Calculated properties

At the r2SCAN + SOC level, electrons as charge carriers in Cu<sub>2</sub>HgSiSe<sub>2</sub>S<sub>2</sub> in C2, No. 5 (remark: The undoped crystal's own electrons and holes change the coefficient by 10 μV/K or more up to 10¹⁸ per cm³ at 600 K and up to 10¹⁹ at 900 K, and the second set's often at heavier doping and lower temperature too. Those values hang on the gap, and on giving electrons and holes the same relaxation time. r2SCAN usually makes a gap too narrow. HSE06 gives these bands a gap of 1.19 eV) shows a max. power factor/τ (Seebeck magnitude ≥ 100 μV/K, T = 300 K) of 1.3 ×10¹⁰ W/(m K² s) and a max. power factor/τ (Seebeck magnitude ≥ 100 μV/K, T = 600 K) of 5.3 ×10¹⁰ W/(m K² s).

According to HSE06 + SOC, hole-type charge carriers in Rb<sub>2</sub>CuCl<sub>3</sub> in Pnma, No. 62 (remark: The holes are so heavy that they may hop rather than move in bands, which the calculation assumes) has a peak τ-scaled power factor σS²/τ at 300 K of 11 ×10¹⁰ W/(m K² s), a peak τ-scaled power factor σS²/τ at 600 K of 17 ×10¹⁰ W/(m K² s) and a peak τ-scaled power factor σS²/τ at 900 K of 20 ×10¹⁰ W/(m K² s).

At the r2SCAN + SOC level, hole-type charge carriers in Cu<sub>3</sub>AsO<sub>4</sub> in I-42m, No. 121 (remark: The undoped crystal's own electrons and holes change the coefficient by 10 μV/K or more up to 10²¹ per cm³ at 300 K, up to 10²¹ at 600 K and up to 10²¹ at 900 K, and the second set's often at heavier doping and lower temperature too. Those values, of which some even have their sign reversed, hang on the overlap, and on giving electrons and holes the same relaxation time. r2SCAN can close a real gap. HSE06 gives these bands a gap of 0.39 eV) shows a peak τ-scaled power factor σS²/τ at 300 K of 0.42 ×10¹⁰ W/(m K² s).

According to HSE06 + SOC, electrons as charge carriers in rhombohedral perovskite HgTiO<sub>3</sub> in R-3c, No. 167 has a peak τ-scaled power factor σS²/τ at 300 K of 3.0 ×10¹⁰ W/(m K² s), a peak τ-scaled power factor σS²/τ at 600 K of 11 ×10¹⁰ W/(m K² s) and a peak τ-scaled power factor σS²/τ at 900 K of 29 ×10¹⁰ W/(m K² s).

At the r2SCAN + SOC level, electrons in BaLaAuTe3 in Cmcm (remark: The undoped crystal's own electrons and holes change the coefficient by 10 μV/K or more up to 10¹⁸ per cm³ at 900 K, and the second set's often at heavier doping and lower temperature too. Those values hang on the gap, and on giving electrons and holes the same relaxation time. r2SCAN usually makes a gap too narrow. HSE06 gives these bands a gap of 1.17 eV) shows a peak τ-scaled power factor σS²/τ at 300 K of 5.3 ×10¹⁰ W/(m K² s), a peak τ-scaled power factor σS²/τ at 600 K of 14 ×10¹⁰ W/(m K² s) and a peak τ-scaled power factor σS²/τ at 900 K of 23 ×10¹⁰ W/(m K² s).

According to r2SCAN + SOC, holes in AgMg2InS4 in I-42m has a peak τ-scaled power factor σS²/τ at 300 K of 27 ×10¹⁰ W/(m K² s), a peak τ-scaled power factor σS²/τ at 600 K of 43 ×10¹⁰ W/(m K² s) and a peak τ-scaled power factor σS²/τ at 900 K of 44 ×10¹⁰ W/(m K² s).

At the HSE06 + SOC level, electrons in Sr3Se2S in Immm shows a peak τ-scaled power factor σS²/τ at 300 K of 10 ×10¹⁰ W/(m K² s), a peak τ-scaled power factor σS²/τ at 600 K of 27 ×10¹⁰ W/(m K² s) and a peak τ-scaled power factor σS²/τ at 900 K of 48 ×10¹⁰ W/(m K² s).

According to r2SCAN + SOC, electrons as charge carriers in three-layer Aurivillius La<sub>2</sub>Bi<sub>2</sub>Ti<sub>3</sub>O<sub>12</sub> has a peak τ-scaled power factor σS²/τ at 300 K of 5.7 ×10¹⁰ W/(m K² s), a peak τ-scaled power factor σS²/τ at 600 K of 18 ×10¹⁰ W/(m K² s) and a peak τ-scaled power factor σS²/τ at 900 K of 33 ×10¹⁰ W/(m K² s).

At the HSE06 + SOC level, electrons as charge carriers in Bi<sub>2</sub>ZnTiO<sub>6</sub> in Cm, No. 8 shows a max. power factor/τ (Seebeck magnitude ≥ 100 μV/K, T = 600 K) of 8.5 ×10¹⁰ W/(m K² s) and a max. power factor/τ (Seebeck magnitude ≥ 100 μV/K, T = 900 K) of 18 ×10¹⁰ W/(m K² s).

At the r2SCAN + SOC level, electrons as charge carriers in LuBi<sub>2</sub>O<sub>4</sub>Cl in P4/mmm, No. 123 shows a peak τ-scaled power factor σS²/τ at 300 K of 2.4 ×10¹⁰ W/(m K² s), a peak τ-scaled power factor σS²/τ at 600 K of 6.5 ×10¹⁰ W/(m K² s) and a peak τ-scaled power factor σS²/τ at 900 K of 11 ×10¹⁰ W/(m K² s).

At the r2SCAN + SOC level, electrons in CaSn2Se3 in Immm (remark: The undoped crystal's own electrons and holes change the coefficient by 10 μV/K or more up to 10¹⁸ per cm³ at 600 K and up to 10¹⁹ at 900 K, and the second set's often at heavier doping and lower temperature too. Those values hang on the gap, and on giving electrons and holes the same relaxation time. r2SCAN usually makes a gap too narrow. HSE06 gives these bands a gap of 0.72 eV) shows a max. power factor/τ (Seebeck magnitude ≥ 100 μV/K, T = 300 K) of 14 ×10¹⁰ W/(m K² s).

According to HSE06 + SOC, holes in Ba4Zr3O10 in I4/mmm has a peak τ-scaled power factor σS²/τ at 300 K of 18 ×10¹⁰ W/(m K² s), a peak τ-scaled power factor σS²/τ at 600 K of 30 ×10¹⁰ W/(m K² s) and a peak τ-scaled power factor σS²/τ at 900 K of 38 ×10¹⁰ W/(m K² s).

At the HSE06 + SOC level, hole-type charge carriers in Lu<sub>3</sub>NbO<sub>7</sub> in P-1, No. 2 shows a peak τ-scaled power factor σS²/τ at 300 K of 9.4 ×10¹⁰ W/(m K² s), a peak τ-scaled power factor σS²/τ at 600 K of 13 ×10¹⁰ W/(m K² s) and a peak τ-scaled power factor σS²/τ at 900 K of 15 ×10¹⁰ W/(m K² s).

At the r2SCAN + SOC level, electrons as charge carriers in GeSi<sub>2</sub>S<sub>6</sub> in C2/c, No. 15 shows a max. power factor/τ (Seebeck magnitude ≥ 100 μV/K, T = 300 K) of 9.5 ×10¹⁰ W/(m K² s).

According to r2SCAN + SOC, hole-type charge carriers in Hf<sub>2</sub>RuPdSb<sub>2</sub> in I-42d, No. 122 (remark: The undoped crystal's own electrons and holes change the coefficient by 10 μV/K or more up to 10¹⁸ per cm³ at 900 K, and the second set's often at heavier doping and lower temperature too. Those values hang on the gap, and on giving electrons and holes the same relaxation time. HSE06 gives these bands a gap of 1.12 eV) has a peak τ-scaled power factor σS²/τ at 300 K of 16 ×10¹⁰ W/(m K² s), a peak τ-scaled power factor σS²/τ at 600 K of 52 ×10¹⁰ W/(m K² s) and a peak τ-scaled power factor σS²/τ at 900 K of 82 ×10¹⁰ W/(m K² s).

According to HSE06 + SOC, electrons as charge carriers in La<sub>2</sub>Al<sub>4</sub>O<sub>9</sub> in Pbam, No. 55 has a peak τ-scaled power factor σS²/τ at 300 K of 5.5 ×10¹⁰ W/(m K² s), a peak τ-scaled power factor σS²/τ at 600 K of 12 ×10¹⁰ W/(m K² s) and a peak τ-scaled power factor σS²/τ at 900 K of 15 ×10¹⁰ W/(m K² s).